{"formula": "Mo(110) with 3.6 F per nm² on its terrace", "case": "etch step *MoF4 + *F → MoF5(g) (the Mo is an adatom, and takes F from the terrace), 1.12 nm² cell", "xc": "r2SCAN+rVV10", "remark": "not checked against measurements; the open-shell product is less sure", "reaction energy (to the separated products) [eV]": 5.54, "desorption energy of the gaseous product [eV]": 4.74}
{"formula": "InAs:Mg (F-43m, N_Mg = 5.6×10²⁰ cm⁻³, 3.12% of In sites)", "case": "periodic array of neutral dopants, at the undoped r2SCAN+rVV10 lattice, no spin-orbit coupling", "xc": "r2SCAN meta-GGA", "remark": "the same calculation in HSE06 missed its lab check", "rise of the absorption edge [eV]": 0.464, "optical effective mass of the holes [m_e]": 0.488, "unscreened plasma energy [eV]": 1.25}
{"formula": "lanthanum-doped wurtzite AlN (16.7% of cation sites)", "case": "(0001) film at -3% biaxial strain, one quasi-random Al40La8N48 cell, uniform polarization reversal through the layered hexagonal structure", "xc": "HSE06 on r2SCAN+rVV10 geometries", "computed band gap (at the transition state) [eV]": 2.22}
{"formula": "α-quartz SiO2", "sg": "P3221", "case": "Ga on Si's site next to interstitial H, charge 0, C1 symmetry, local vibrational mode: the only one, mainly a stretch of O-H", "xc": "PBEsol at r2SCAN's lattice", "harmonic wavenumber [cm-1]": 3329}
{"formula": "a Si dangling bond (backed by one Ge, one O and one Si) with As in place of the Si near the interface of HfO2/SiO2 on Si0.75Ge0.25(001) strained to Si", "case": "0.6 Å into the Si0.75Ge0.25 from interface 1, the upper (001) face of Si0.75Ge0.25 against SiO2", "xc": "TASK", "remark": "one site in one model; shallow levels aren't counted", "stable charge with the Fermi level at the VBM of Si0.75Ge0.25 [e]": 0.00, "stable charge with the Fermi level at the CBM of Si0.75Ge0.25 [e]": -1}
{"formula": "interstitial H in amorphous In-Ga-Zn-O with an In:Ga:Zn atomic ratio of 2:2:1", "xc": "HSE06 hybrid DFT", "remark": "a learned potential made the glass; not checked against measurements; only 11 of 32 sites gave a value; in r2SCAN it would probably ionise first at some sites; a larger cell would probably lower r2SCAN's barrier at most sites", "standard deviation over sites of the lowest single-hop barrier (charge -1, from H on metal to a hydroxyl) [eV]": 0.24}
{"formula": "AlF(OH)(g) dissociating to AlF(g) and OH(g)", "xc": "CCSD(T)//ωB97X-D3(BJ)", "remark": "not checked against measurements", "bond dissociation energy at 0 K [eV]": 3.29}
{"formula": "Sn_BV_N in an unsupported honeycomb BN monolayer (h-BN)", "xc": "dielectric-dependent range-separated hybrid r2SCAN", "most stable charge with Fermi level in mid gap [e]": 0.00, "highest stable charge [e]": 1, "lowest stable charge [e]": -1}
{"formula": "I41/amd TiO2 (anatase) as a freestanding (110) slab 6 cation layers thick", "case": "bare", "xc": "r2SCAN+rVV10", "remark": "not checked against measurements", "spacing between cation layers 1 and 2 (counted from the surface, mean of both faces) [Å]": 0.744, "spacing between cation layers 2 and 3 (counted from the surface, mean of both faces) [Å]": 1.752, "spacing between cation layers 3 and 4 (counted from the surface, mean of both faces) [Å]": 0.990}
{"formula": "Al2Sc", "sg": "Fd-3m", "case": "random substitution of aluminum by scandium, 5.9 per 100 lattice sites, or 9% of the Al sites, atoms at rest, averaged over directions", "xc": "r2SCAN + Kubo-Greenwood on PBEsol geometries", "remark": "not checked against measurements", "residual resistivity [μΩ cm]": 120, "residual resistivity per defect concentration [μΩ cm per % of sites]": 20}
{"formula": "surface-bound HN(CH3)2 on aluminum-terminated Al3Ti(110)", "xc": "optB88-vdW//rev-vdW-DF2", "remark": "the same calculation in rev-vdW-DF2 missed its lab check on binding energies", "harmonic free energy of adsorption at 10 Pa (200 °C) [eV]": 0.11, "harmonic free energy of adsorption at 10 Pa (300 °C) [eV]": 0.36, "harmonic free energy of adsorption at 10 Pa (400 °C) [eV]": 0.61}
{"formula": "gas-phase reaction Nb(NEtMe)5 → NbH(NEtMe)4 + MeN=CHMe", "xc": "transition-state theory on PBE0-D3(BJ)", "remark": "not checked against measurements", "log10 of the high-pressure rate constant in s⁻¹ (200 °C)": -2.9, "log10 of the high-pressure rate constant in s⁻¹ (300 °C)": -0.1, "log10 of the high-pressure rate constant in s⁻¹ (400 °C)": 1.9}
{"formula": "amorphous In-Ga-Zn oxide (In:Ga:Zn = 2:1:2)", "case": "O atom (neighbours Zn at 1.95 Å (which has 4 O), In at 2.06 Å (5 O), In at 2.16 Å (5 O), In at 2.64 Å (6 O)), defect-free, quenched sample 4, 1 eV broadening, energy scale calibrated to ZnO's measured peak", "xc": "r2SCAN with a full core hole", "remark": "not checked against measurements; a learned potential made the glass", "peak cross-section of the O K-edge absorption (1st of 3 peaks) [Mb]": 0.95, "peak cross-section of the O K-edge absorption (2nd of 3 peaks) [Mb]": 0.73, "peak cross-section of the O K-edge absorption (3rd of 3 peaks) [Mb]": 0.75}
{"formula": "ordered Hf0.5Zr0.5O2", "sg": "Pc", "case": "substitutional carbon impurity at the oxygen site, polar orthorhombic phase, Hf and Zr in alternate (001) planes, charge -1, spin 1/2, on the O site with 2 Hf and 2 Zr at a mean 2.19 Å, about C1 symmetry, nucleus: Hf with 7 O at 2.04 to 2.25 Å, 4.23 Å from the atom with the most spin", "xc": "DD-PBE0 on HSE06 geometries", "remark": "this charge is never the stable one", "net spin on the atom (in its Voronoi cell) [electrons]": 0.004}
{"formula": "amorphous InGaZnO4 film surface with an areal OH density of 6.9/nm²", "case": "reaction O-[C3H9Si]* + MoO2Cl2 → O-MoO2Cl* + [C3H9Si]Cl at a full inhibitor layer of (dimethylamino)trimethylsilane (bound by SiMe3(NMe2) + H* → SiC3H9* + C2H7N; 3.4 per nm²), less one molecule per cell,, 1.16 nm² cell, gas at 10 Pa", "xc": "transition-state theory on rev-vdW-DF2//r2SCAN+rVV10", "remark": "not checked against measurements; an unconfirmed saddle; one patch of a glass that a learned potential made; other bonds change too; the slab has a lower form; with estimated vibrations", "log10 of the net rate per site in s⁻¹, ignoring competing reactions (250 °C)": -8.0, "log10 of the net rate per site in s⁻¹, ignoring competing reactions (400 °C)": -6.2, "log10 of the net rate per site in s⁻¹, ignoring competing reactions (550 °C)": -5.0}
{"formula": "clean Si(001)-2×1 with one As atom just underneath the site", "case": "reaction SiH2Cl2(g) → SiHCl2* + H* (dissociative adsorption) at the two atoms of one dimer (bare Si and bare Si), 2.36 nm² cell", "xc": "r2SCAN+rVV10", "Si-Si distance at the transition state (a bond that the reaction forms) [Å]": 2.78, "H-Si distance at the transition state (a bond that the reaction forms) [Å]": 1.64, "Si-H distance at the transition state (a bond that the reaction breaks) [Å]": 1.65, "lower bound on the transition state's imaginary frequency [cm-1]": 91}
{"formula": "reactant complex of the gas-phase reaction Si(CH3)3(NHSi(CH3)3) + HOSiH2OSiH2OH → Si(CH3)3(OSiH2OSiH2OH) + Si(CH3)3(NH2)", "case": "singlet; second reactant: a molecular model of a pair of neighbouring silanols; surface modeled: silica", "xc": "ωB97X-D3(BJ)", "H-N distance (bond that the reaction forms) [Å]": 1.86, "H-N Mayer bond order (bond that the reaction forms)": 0.11}
{"formula": "(111) planar fault of intrinsic type in a random face-centered cubic Ag0.75Mg0.25 alloy", "case": "without segregation", "xc": "r2SCAN meta-GGA", "remark": "this method missed its lab check", "fault energy [mJ/m²]": 4.3}
{"formula": "parallel bilayer of PtS2 on H-MoTe2 in AbA BcA stacking", "case": "sites lettered from the bottom, anions in capitals, strained to a common lattice", "xc": "HSE06 on r2SCAN+rVV10 geometries", "remark": "not checked against measurements", "valence band maximum relative to the vacuum above (at K) [eV]": -5.509, "share of the valence band maximum on layer 1 from the bottom [%]": 100, "share of the valence band maximum on layer 2 from the bottom [%]": 0.00, "conduction band minimum relative to the vacuum above (at 0.50 of the way from Γ to M) [eV]": -4.346, "share of the conduction band minimum on layer 1 from the bottom [%]": 10, "share of the conduction band minimum on layer 2 from the bottom [%]": 90}
{"formula": "amorphous Al2O3 with 7.2 OH per nm²", "case": "reaction C4H11Si* + H* → C4H10 + H2Si* at a full inhibitor layer of butylsilane (bound by SiH3(nBu) + H* → SiC4H11* + H2; 2.7 per nm²), 1.11 nm² cell", "xc": "transition-state theory on optB88-vdW//r2SCAN+rVV10", "remark": "r2SCAN+rVV10 missed its lab check on layers' densities and losses; one patch of a glass that a learned potential made; the slab has a lower form; with estimated vibrations", "log10 of the rate constant of the forward reaction in s⁻¹ (250 °C)": -2.8}
{"formula": "wurtzite-type GaN substituted with beryllium on 6.25% of the cation sites and compensating nitrogen vacancies on 2.08% of the nitrogen sites", "case": "stress-free, one quasi-random Ga45Be3N47 cell", "xc": "r2SCAN+rVV10", "remark": "not checked against measurements", "static permittivity perpendicular to c (at fixed strain)": 9.59, "static permittivity along c (at fixed strain)": 10.53}
{"formula": "monoclinic HfO2", "sg": "P21/c", "case": "N on O's site next to interstitial H, charge +1, spin 1/2, on the O site with 3 Hf at a mean 2.08 Å, about C1 symmetry, nucleus: N with 1 H at 1.03 Å and 3 Hf at 2.17 to 2.50 Å, part of the defect and with the most spin", "xc": "PBEsol on HSE06 geometries", "remark": "this charge is never the stable one; the sign means little, as η is near 1", "quadrupole coupling eQVzz/h of ¹⁴N [MHz]": 4.03}
{"formula": "β-Si3N4", "case": "defect pair of a substitutional titanium impurity at the silicon site and a substitutional carbon impurity at the nitrogen site, charge -1, on the N site with 3 Si at 1.73 to 1.74 Å", "xc": "r2SCAN meta-GGA", "Bader charge of N (mean over 2 atoms 3.6 Å from the defect's centre) [e]": -2.31, "Bader charge of N (one atom 3.9 Å from the defect's centre) [e]": -2.32}
{"formula": "interstitial F in amorphous In-Ga-Zn-O with an In:Ga:Zn atomic ratio of 5:1:6", "case": "at a site where it rests at charge -1 as a fluoride ion, with F bonded to Zn at 2.20 Å, In at 2.21 Å, In at 2.26 Å, Fermi level at the conduction band minimum, against ½F2", "xc": "HISS", "remark": "a learned potential made the glass; not checked against measurements; one site in one model; includes a lasting rearrangement of the glass", "formation energy (charge -1) [eV]": -3.61}